[r²SCAN+U] BaSrCrO4 (barium strontium chromium oxide) [P21/m]: average spin moment ms per Cr site including the moments it induces = 2 μ_B
[r²SCAN+U] FeTaO4 [Cmmm]: average spin moment ms per Fe site including the moments it induces = 5 μ_B
[r²SCAN+U+rVV10] CuC2O4·3H2O [Pcca]: average spin moment ms per Cu site including the moments it induces = 1 μ_B
[r²SCAN+U+rVV10] PbMn3I8 (lead manganese iodide) [R-3m]: average spin moment ms per Mn site including the moments it induces = 5 μ_B
[r²SCAN+U] MgCrF6 (magnesium chromium fluoride) [R-3]: average spin moment ms per Cr site including the moments it induces = 2 μ_B
[r²SCAN+U] RaMn2F6 (radium manganese fluoride) [P-31m]: average spin moment ms per Mn site including the moments it induces = 5 μ_B
[r²SCAN+U+rVV10] BrCl2Fe [Imma]: average spin moment ms per Fe site including the moments it induces = 5 μ_B
[r²SCAN+U] CrTiVO6 (chromium titanium vanadium oxide) [P42nm]: average spin moment ms per Cr site including the moments it induces = 3 μ_B
[r²SCAN+U] monoclinic lanthanum cobalt manganite: average spin moment ms per Co site including the moments it induces = 3 μ_B, average spin moment ms per Mn site including the moments it induces = 3 μ_B
[r2SCAN] AgO8S2Zn [C2/m]: average spin moment ms per Ag site including the moments it induces = 1 μ_B
[r2SCAN] CoSc2IrO8 (cobalt scandium iridium oxide) [Cmmm]: average spin moment ms per Co site including the moments it induces = 1.85 μ_B
[r²SCAN+U] CaCoSnO4 (calcium cobalt tin oxide) [Imma]: average spin moment ms per Co site including the moments it induces = 3 μ_B
[r²SCAN+rVV10] C4H12Cl2FeO4 [P21/c]: average spin moment ms per Fe site including the moments it induces = 4 μ_B
[r2SCAN] Sr2AgMoO6 (strontium silver molybdenum oxide) [P21/c]: average spin moment ms per Ag site including the moments it induces = 1 μ_B
[r²SCAN+U] ZrTiF6 (zirconium titanium fluoride) [R-3m]: average spin moment ms per Ti site including the moments it induces = 2 μ_B
[r2SCAN] NaGdMo2O8 (sodium gadolinium molybdenum oxide) [I-4]: average spin moment ms per Gd site including the moments it induces = 7 μ_B
[r2SCAN] TiAu4In intermetallic [Pmmm]: average spin moment ms per Ti site including the moments it induces = 0.84 μ_B
[r²SCAN+U+rVV10] RbTlFeBr4 [P21]: average spin moment ms per Fe site including the moments it induces = 4 μ_B
[r²SCAN+U] Li4NiWO6 (lithium nickel tungsten oxide) [C2]: average spin moment ms per Ni site including the moments it induces = 2 μ_B
[r2SCAN] Ti3MnNi2Al3 intermetallic [P-62m]: average spin moment ms per Ti site including the moments it induces = 0.31 μ_B, average spin moment ms per Mn site including the moments it induces = 0.26 μ_B
[r²SCAN+U] MnSnWO6 (manganese tin tungsten oxide) [P-31c]: average spin moment ms per Mn site including the moments it induces = 5 μ_B
[r2SCAN] Ni2S3 (nickel(III) sulfide) [R-3c] (remark: With all its spins parallel, the crystal lies 9.3 meV per spin above this order in r2SCAN, which is far less than in the model. So its spins don't follow the model, and none of these values can be relied on): average spin moment ms per Ni site including the moments it induces = 0.56 μ_B
[r²SCAN+U] SrCaMnTiO6 [P21]: average spin moment ms per Mn site including the moments it induces = 3 μ_B
[r2SCAN] ScCr2Ga4 intermetallic [I4/mmm] (remark: With all its spins parallel, the crystal lies 169 meV per spin above this order in r2SCAN, which is far less than in the model. So its spins don't follow the model, and none of these values can be relied on): average spin moment ms per Cr site including the moments it induces = 2.8 μ_B
[r²SCAN+U] ScVF7 (scandium vanadium fluoride) [Cmcm]: average spin moment ms per V site including the moments it induces = 1 μ_B
[r2SCAN] V2CrRh intermetallic [P4/mmm]: average spin moment ms per V site including the moments it induces = 1.24 μ_B, average spin moment ms per Cr site including the moments it induces = 1.45 μ_B
[r²SCAN+U] Ca2NiWO6 (calcium nickel tungsten oxide) [C2/m]: average spin moment ms per Ni site including the moments it induces = 2 μ_B
[r2SCAN] AgMnO2 [C2/m]: average spin moment ms per Mn site including the moments it induces = 3.93 μ_B
[r²SCAN+U] Sr2NiPaO6 [C2/m]: average spin moment ms per Ni site including the moments it induces = 1 μ_B
[r²SCAN+U] PbVO(PO4) [P-1]: average spin moment ms per V site including the moments it induces = 2 μ_B
[r²SCAN+U+rVV10] Cs2CoPdO4 (cesium cobalt palladium oxide) [C2/m]: average spin moment ms per Co site including the moments it induces = 3 μ_B
[r²SCAN+U+rVV10] Cl8H2TlW [P-1]: average spin moment ms per W site including the moments it induces = 1 μ_B